At the r2SCAN level, B₂NP (#31) shows a harmonic mean of the directional hole effective masses of 0.352 m₀, a G_Hill of 211.8 GPa, a polycrystalline Young's modulus (Hill) of 485.6 GPa, a Poisson's ratio (Voigt–Reuss–Hill average) of 0.146 and an empirically estimated Vickers hardness of 31.98 GPa. At the HSE06 level, O₈S₂Sn (#12) (remark: doubtful) shows a harmonic mean of the directional hole effective masses of 5.023 m₀. At the BLYP+D3(BJ) level, BaP2O4H4 (Ccce) (+1% uniaxial strain along [001]) (remark: doubtful: it relaxed to a cell whose proportions differ from the given one's by over 8%) shows a harmonic mean of the directional hole effective masses of 1.361 m₀, a ΔE vs. the undeformed cell of 0.371 meV per atom and an axial stress under uniaxial loading (tensile positive) of 0.577 GPa. According to optB88-vdW, monoclinic BiO₃Sr (+3% biaxial strain in the (010) plane) has a harmonic mean of the directional hole effective masses of 1.064 m₀. According to rVV10, H₆O₂SSi₂ (#63) has a harmonic mean of the directional hole effective masses of 1.630 m₀. At the r2SCAN level, PbCd3S4 (Pm) (+1.5% biaxial strain in the (001) plane) shows a harmonic mean of the directional hole effective masses of 0.889 m₀, a ΔE vs. the undeformed cell of 2.297 meV per atom and a mean in-plane normal stress in the tension-positive convention of 0.966 GPa. According to LDA, In2Al3P5 (R3m) (+2% biaxial strain in the (0001) plane, other dimensions held) has a harmonic mean of the directional hole effective masses of 0.259 m₀. According to mBJ, the beryllium osmium silicide BeOsSi (#107) (remark: doubtful) has a harmonic mean of the directional hole effective masses of 0.188 m₀. At the PBEsol level, the lithium lutetium rhodium antimonide LiLuRhSb (#216) (on the lattice of LiScRhSb) shows a harmonic mean of the directional hole effective masses of 0.305 m₀, a G_Hill of 71.72 GPa, a polycrystalline Young's modulus (Hill) of 184.9 GPa, a stiffness matrix element C11 of 209.4 GPa and a stiffness matrix element C12 of 114.5 GPa. According to r2SCAN+rVV10, the indium aluminum nitride In₄Al₃N₇ (#160) has a harmonic mean of the directional hole effective masses of 0.681 m₀. At the PBEsol level, tetragonal perovskite potassium metaniobate (+3.6% shear strain between [110] and [001]) (remark: doubtful) shows a harmonic mean of the directional hole effective masses of 1.480 m₀. At the PBEsol level, Na₂O₄SbY (#10) shows a harmonic mean of the directional hole effective masses of 0.947 m₀, a G_Hill of 48.29 GPa, a polycrystalline Young's modulus (Hill) of 121.8 GPa, a Poisson's ratio (Voigt–Reuss–Hill average) of 0.262 and a longitudinal sound speed in the polycrystalline material of 5.587 km s⁻¹. At the OFR2 level, the magnesium gallium nitride Mg₃GaN₃ (#194) shows a harmonic mean of the directional hole effective masses of 0.721 m₀. According to SCAN, Al₄As₃InP₂ (#44) has a harmonic mean of the directional hole effective masses of 0.379 m₀. According to HSE06, SrB2O3F2 (P31m) (remark: doubtful) has a harmonic mean of the directional hole effective masses of 1.677 m₀. At the r2SCAN level, cubic HOY (#216) shows a harmonic mean of the directional hole effective masses of 1.710 m₀. At the r2SCAN level, the yttrium hafnium zirconium oxide Y₄Hf₃Zr₃O₁₈ (#8) (at 5 GPa) (remark: doubtful) shows a harmonic mean of the directional hole effective masses of 1.309 m₀. At the r2SCAN+D3(BJ) level, LuVPO (Pmma) shows a harmonic mean of the directional hole effective masses of 1.317 m₀ and a largest local magnetic moment (spin contribution) of 2.029 Bohr magnetons. At the r2SCAN+rVV10 level, the barium strontium zirconium oxide BaSrZr₂O₆ (#123) (remark: doubtful) shows a harmonic mean of the directional hole effective masses of 1.260 m₀. According to LDA, CdLi₂S₂Se₂Si (#5) has a harmonic mean of the directional hole effective masses of 1.288 m₀. According to r2SCAN, Br₂FeI₂Li (#5) (remark: doubtful) has a harmonic mean of the directional hole effective masses of 1.974 m₀. At the r2SCAN+D4 level, CH7N7O4 (Pc) (+3.6% biaxial strain in the (001) plane) (remark: doubtful) shows a harmonic mean of the directional hole effective masses of 5.232 m₀. According to vdW-DF-cx, Se₂Sr₂Te (#139) (at 4 GPa) has a harmonic mean of the directional hole effective masses of 0.459 m₀. At the rVV10 level, C4H9NO2Se (P-1) (remark: doubtful: the cell isn't fully relaxed) shows a harmonic mean of the directional hole effective masses of 2.408 m₀.